* MnNbF6 [Fm-3m]: r2SCAN+U+rVV10 magnetic moment per atom 0.0 Bohr magnetons per atom
* tetragonal Sc<sub>4</sub>Os<sub>2</sub>TlGa [I4/mmm]: r²SCAN magnetic moment per atom 0.0 Bohr magnetons per atom
* Al2(BO3)F3 [R32]: r2SCAN+rVV10 magnetic moment per atom 0.0 Bohr magnetons per atom
* Sr2Fe2O5 [Cmmm]: HSE06 magnetic moment per atom 0.0 Bohr magnetons per atom
* tetragonal CsFeO<sub>2</sub> [P4<sub>1</sub>2<sub>1</sub>2]: PBE magnetic moment per atom 0.0 Bohr magnetons per atom
* orthorhombic TlCuHgTe<sub>2</sub> [Pnma]: r2SCAN+rVV10 magnetic moment per atom 0.0 Bohr magnetons per atom
* cubic perovskite barium zirconium trisulfide: r2SCAN+rVV10 magnetic moment per atom 0.0 Bohr magnetons per atom
* trigonal Ge<sub>2</sub>S<sub>3</sub>I<sub>2</sub> [P-3]: r2SCAN+D4 magnetic moment per atom 0.0 Bohr magnetons per atom
* orthorhombic MgCoSi [Imma]: r²SCAN magnetic moment per atom 0.3 Bohr magnetons per atom
* tetragonal LuReOsSi<sub>2</sub> [I-4m2]: r²SCAN magnetic moment per atom 0.1 Bohr magnetons per atom
* monoclinic sodium barium orthovanadate (NaBaVO<sub>4</sub>) [P2<sub>1</sub>/c]: r2SCAN+U magnetic moment per atom 0.0 Bohr magnetons per atom
* rhombohedral KCr<sub>2</sub>O<sub>3</sub> [R-3m]: r²SCAN magnetic moment per atom 0.0 Bohr magnetons per atom